Simulation summary

Crystal; Symmetry; System; Theory; Result
Sn2Nb2O7; C2/m; -; HSE; formation energy -2.12 eV per atom
Zr3RuO; Cmcm; (011) surface; r²SCAN; surface energy σ 1.92 J/m^2